optB88-vdW//rev-vdW-DF2 gives Mo(110) with adsorbed CHCCHCC (remark: the same calculation in rev-vdW-DF2 missed its lab check) a formation energy w.r.t. CH4(g) + H2(g) of 4.24 eV. DD-PBE0 gives substitutional N at the O site in a-InGaZnO with In:Ga:Zn = 5:1:6 (at an O site originally bonded to Zn at 1.90 Å, Zn at 1.93 Å, In at 2.09 Å, Fermi level at the conduction band minimum, against ½N2 and ½O2) (remark: a learned potential made the glass; not checked against measurements, and a related check on crystals missed; a single hole may be bound too weakly; one site in one model) a formation energy at charge 0 of 4.58 eV. HISS gives interstitial H in amorphous In-Ga-Zn oxide (In:Ga:Zn = 1:1:2) (mean over sites, Fermi level at the conduction band minimum, against ½H2) (remark: a learned potential made the glass; not checked against measurements) a formation energy at charge +1 of -0.40 eV and a ΔEf for q = -1, considering only hydridic H for q = -1 of 0.63 eV. optB88-vdW//rev-vdW-DF2 predicts that surface-bound Mo(OH)Cl4 on (10-11)-oriented hexagonal MoSi2 with silicon termination (remark: the same calculation in rev-vdW-DF2 missed its lab check; the surface itself rearranges) has a formation energy relative to Mo(s), HCl(g), H2O(g) and H2(g) of -4.37 eV. rev-vdW-DF2 gives Rh(C2H4)Cp adsorbed on Rh(111) (remark: this method missed its lab check) an energy of formation from Rh(s), CH4(g) and H2(g) of 6.25 eV. r2SCAN meta-GGA predicts that N on O's site in amorphous In-Ga oxide (In:Ga = 3:1) (at an O site originally bonded to In at 2.15 Å, In at 2.16 Å, In at 2.17 Å, In at 2.21 Å, Fermi level at the conduction band minimum, against ½N2 and ½O2) (remark: a learned potential made the glass; not checked against measurements, and a related check on crystals missed; one site in one model; includes a lasting rearrangement of the glass) has a formation energy at charge +1 of 5.92 eV. rev-vdW-DF2 gives CF2 adsorbed on Ru(0001) (remark: this method missed its lab check) a formation energy E_f with respect to gaseous HF, CH4 and H2 of 1.95 eV. RPBE//rev-vdW-DF2 predicts that SiH3SiH2SiH2 adsorbed on Si-terminated NiSi2(111) (remark: the same calculation in rev-vdW-DF2 missed its lab check; some starts fell apart, so it may be short-lived) has a formation energy w.r.t. SiH4(g) + H2(g) of 0.06 eV. r2SCAN meta-GGA predicts that a vacant O site near the interface of (001)-oriented monoclinic HfO2 on amorphous SiO2 (2.6 Å into the monoclinic HfO2 from interface 2, at a site bonded to 4 Hf, Fermi level at the VBM of monoclinic HfO2, against O2 molecules) (remark: one site in one model; not checked against measurements) has a formation energy of the defect with charge q = +2 of 0.30 eV, a formation energy of the defect with charge q = +1 of 3.37 eV and a formation energy of the defect with charge q = 0 of 6.68 eV. HSE06 (relaxed in HSE06) predicts that N on O's site in amorphous In-Ga-Zn oxide (In:Ga:Zn = 2:1:1) (at an O site originally bonded to Ga at 1.84 Å, Zn at 1.86 Å, In at 2.14 Å, Fermi level at the conduction band minimum, against ½N2 and ½O2) (remark: a learned potential made the glass; not checked against measurements, and a related check on crystals missed; one site in one model) has a formation energy at charge 0 of 4.60 eV and a formation energy at charge -1 of 3.66 eV. optB88-vdW//rev-vdW-DF2 gives Ir(111) with adsorbed BC (remark: the same calculation in rev-vdW-DF2 missed its lab check) a formation energy E_f with respect to gaseous BH3, CH4 and H2 of 0.50 eV. RPBE//rev-vdW-DF2 gives AlHCp adsorbed on Al/Ni-terminated NiAl(110) (remark: the same calculation in rev-vdW-DF2 missed its lab check; some starts fell apart, so it may be short-lived) an energy of formation from Al(s), CH4(g) and H2(g) of 6.00 eV. RPBE//rev-vdW-DF2 predicts that CH2CCHC on the Sc/Si-terminated ScSi(010) surface (c < a < b setting) (remark: the same calculation in rev-vdW-DF2 missed its lab check) has a formation energy w.r.t. CH4(g) + H2(g) of 6.00 eV. r2SCAN+rVV10//rev-vdW-DF2 predicts that Ta(cyclo[CCHCHCHCH]) adsorbed on N-terminated ε-TaN(10-11) (remark: the same calculation in rev-vdW-DF2 missed its lab check) has an energy of formation from Ta(s), CH4(g) and H2(g) of 5.05 eV. r2SCAN+rVV10//rev-vdW-DF2 gives Al(CH3)3F/RuAl(100) (Al-terminated) (remark: the same calculation in rev-vdW-DF2 missed its lab check) a formation energy relative to Al(s), CH4(g), HF(g) and H2(g) of -1.92 eV. r2SCAN+rVV10//rev-vdW-DF2 predicts that cyclo-[C(CH2CH3)CH2CH2CHCH] on Si-terminated CoSi2(111) (remark: the same calculation in rev-vdW-DF2 missed its lab check) has a formation energy w.r.t. CH4(g) + H2(g) of 6.12 eV.